Simulation summary

Formula, Symmetry, Functional, Result
monoclinic TlSrCdBr5, C2/c, r2SCAN+rVV10, electric field gradient Vzz at Tl 14.3 ×10²¹ V/m²; quadrupole asymmetry parameter for thallium 0.21; electric field gradient Vzz at Sr -4.91 ×10²¹ V/m²; quadrupole asymmetry parameter for strontium 0.09; size of the Sr NMR quadrupolar coupling CQ 36.2 MHz; highest-frequency Sr NQR line 6.03 MHz
hexagonal Y3Mg3CuGa2, P-62m, DFT-r2SCAN, electric field gradient Vzz at Y -5.07 ×10²¹ V/m²; quadrupole asymmetry parameter for yttrium 0.86; electric field gradient Vzz at Mg -0.06 ×10²¹ V/m²; quadrupole asymmetry parameter for magnesium 0.86; size of the Mg NMR quadrupolar coupling CQ 0.287 MHz; highest-frequency Mg NQR line 0.078 MHz
tetragonal Sr4SnRuO8, P4/mmm, DFT-r2SCAN, electric field gradient Vzz at Sn -0.01 ×10²¹ V/m²; electric field gradient Vzz at Ru -6.48 ×10²¹ V/m²; quadrupole asymmetry parameter for ruthenium 0.00; size of the Ru NMR quadrupolar coupling CQ 72.1 MHz; highest-frequency Ru NQR line 21.6 MHz
K6WAs4, P63mc, r2SCAN+rVV10, electric field gradient Vzz at W 1.00 ×10²¹ V/m²; quadrupole asymmetry parameter for tungsten 0.00
TlGaCr2O8, P-3m1, DFT-r2SCAN, electric field gradient Vzz at Tl -8.72 ×10²¹ V/m²; quadrupole asymmetry parameter for thallium 0.00; electric field gradient Vzz at Ga -0.53 ×10²¹ V/m²; quadrupole asymmetry parameter for gallium 0.00; size of the Ga NMR quadrupolar coupling CQ 2.19 MHz; highest-frequency Ga NQR line 1.09 MHz
Y4ScZn5, P4/mmm, DFT-r2SCAN, electric field gradient Vzz at Sc 1.06 ×10²¹ V/m²; quadrupole asymmetry parameter for scandium 0.00; size of the Sc NMR quadrupolar coupling CQ 5.62 MHz; highest-frequency Sc NQR line 1.20 MHz
NbI3BrCl, P-1, r2SCAN+rVV10, electric field gradient Vzz at Nb -9.77 ×10²¹ V/m²; quadrupole asymmetry parameter for niobium 0.31; size of the Nb NMR quadrupolar coupling CQ 75.6 MHz; highest-frequency Nb NQR line 12.5 MHz; electric field gradient Vzz at Br 13.5 ×10²¹ V/m²; quadrupole asymmetry parameter for bromine 0.17
C15H12CrN2O2S2, P-1, r2SCAN+rVV10, electric field gradient Vzz at Cr 6.73 ×10²¹ V/m²; quadrupole asymmetry parameter for chromium 0.33; size of the Cr NMR quadrupolar coupling CQ 24.4 MHz; highest-frequency Cr NQR line 12.4 MHz
monoclinic C10H8N6O4Tl2, P2_1/c, r2SCAN+rVV10, electric field gradient Vzz at Tl -12.4 ×10²¹ V/m²; quadrupole asymmetry parameter for thallium 0.78
orthorhombic SrMn3(AsO4)3, Imma, r2SCAN+U, electric field gradient Vzz at Sr -4.15 ×10²¹ V/m²; quadrupole asymmetry parameter for strontium 0.38; size of the Sr NMR quadrupolar coupling CQ 30.6 MHz; highest-frequency Sr NQR line 5.05 MHz
tetragonal CaPd2GaSi, P4/nmm, DFT-r2SCAN, electric field gradient Vzz at Ca 1.16 ×10²¹ V/m²; quadrupole asymmetry parameter for calcium 0.00; size of the Ca NMR quadrupolar coupling CQ 1.14 MHz; highest-frequency Ca NQR line 0.245 MHz; electric field gradient Vzz at Ga -3.40 ×10²¹ V/m²; quadrupole asymmetry parameter for gallium 0.00
tetragonal AcRhSbO, P4/nmm, DFT-r2SCAN, electric field gradient Vzz at Ac 16.6 ×10²¹ V/m²; quadrupole asymmetry parameter for actinium 0.00; electric field gradient Vzz at Rh 0.94 ×10²¹ V/m²; quadrupole asymmetry parameter for rhodium 0.00; electric field gradient Vzz at Sb -4.61 ×10²¹ V/m²; quadrupole asymmetry parameter for antimony 0.00
tetragonal Ca2CuZn3Al4, P-4m2, DFT-r2SCAN, electric field gradient Vzz at Ca 0.89 ×10²¹ V/m²; quadrupole asymmetry parameter for calcium 0.38; size of the Ca NMR quadrupolar coupling CQ 0.882 MHz; highest-frequency Ca NQR line 0.186 MHz; electric field gradient Vzz at Cu -0.77 ×10²¹ V/m²; quadrupole asymmetry parameter for copper 0.00
hexagonal Ti6AlGe, P-6m2, DFT-r2SCAN, electric field gradient Vzz at Al -0.54 ×10²¹ V/m²; quadrupole asymmetry parameter for aluminum 0.00; size of the Al NMR quadrupolar coupling CQ 1.90 MHz; highest-frequency Al NQR line 0.570 MHz; electric field gradient Vzz at Ge -2.02 ×10²¹ V/m²; quadrupole asymmetry parameter for germanium 0.00
tetragonal YNiSiN, P4/nmm, DFT-r2SCAN, electric field gradient Vzz at Si -1.54 ×10²¹ V/m²; quadrupole asymmetry parameter for silicon 0.00; electric field gradient Vzz at N -1.14 ×10²¹ V/m²; quadrupole asymmetry parameter for nitrogen 0.00; size of the N NMR quadrupolar coupling CQ 0.562 MHz; highest-frequency N NQR line 0.421 MHz
rhombohedral CaScAu4Zn2, R-3m, DFT-r2SCAN, electric field gradient Vzz at Ca -0.74 ×10²¹ V/m²; quadrupole asymmetry parameter for calcium 0.00; size of the Ca NMR quadrupolar coupling CQ 0.734 MHz; highest-frequency Ca NQR line 0.157 MHz; electric field gradient Vzz at Sc -0.57 ×10²¹ V/m²; quadrupole asymmetry parameter for scandium 0.00
monoclinic Y3CuTe2, C2/m, r2SCAN+rVV10, electric field gradient Vzz at Cu -1.36 ×10²¹ V/m²; quadrupole asymmetry parameter for copper 0.02; size of the Cu NMR quadrupolar coupling CQ 7.22 MHz; highest-frequency Cu NQR line 3.61 MHz
monoclinic C2H10GaN, C2/c, r2SCAN+rVV10, electric field gradient Vzz at N -6.61 ×10²¹ V/m²; quadrupole asymmetry parameter for nitrogen 0.35; size of the N NMR quadrupolar coupling CQ 3.27 MHz; highest-frequency N NQR line 2.74 MHz; electric field gradient Vzz at Ga 18.4 ×10²¹ V/m²; quadrupole asymmetry parameter for gallium 0.13
triclinic YFeSn2, P-1, DFT-r2SCAN, electric field gradient Vzz at Y 1.62 ×10²¹ V/m²; quadrupole asymmetry parameter for yttrium 0.46; electric field gradient Vzz at Fe 3.38 ×10²¹ V/m²; quadrupole asymmetry parameter for iron 0.89
tetragonal Y2CoIr3Ge4, P-4m2, DFT-r2SCAN, electric field gradient Vzz at Y 3.64 ×10²¹ V/m²; quadrupole asymmetry parameter for yttrium 0.23; electric field gradient Vzz at Co -2.99 ×10²¹ V/m²; quadrupole asymmetry parameter for cobalt 0.10; size of the Co NMR quadrupolar coupling CQ 30.4 MHz; highest-frequency Co NQR line 6.50 MHz
Ag2CuMnF8, C2, r2SCAN+U, electric field gradient Vzz at Cu -22.6 ×10²¹ V/m²; quadrupole asymmetry parameter for copper 0.05; size of the Cu NMR quadrupolar coupling CQ 120 MHz; highest-frequency Cu NQR line 60.1 MHz; electric field gradient Vzz at Mn -4.01 ×10²¹ V/m²; quadrupole asymmetry parameter for manganese 0.54
C5H6ClN3, P21/c, r2SCAN+rVV10, electric field gradient Vzz at Cl 34.4 ×10²¹ V/m²; quadrupole asymmetry parameter for chlorine 0.09; size of the Cl NMR quadrupolar coupling CQ 67.9 MHz; highest-frequency Cl NQR line 34.0 MHz
V13Fe2, P-1, DFT-r2SCAN, electric field gradient Vzz at Fe 1.71 ×10²¹ V/m²; quadrupole asymmetry parameter for iron 0.51
orthorhombic Ta2BC, Cmcm, DFT-r2SCAN, electric field gradient Vzz at B -0.53 ×10²¹ V/m²; quadrupole asymmetry parameter for boron 0.56; size of the B NMR quadrupolar coupling CQ 0.524 MHz; highest-frequency B NQR line 0.275 MHz; electric field gradient Vzz at C -1.03 ×10²¹ V/m²; quadrupole asymmetry parameter for carbon 0.09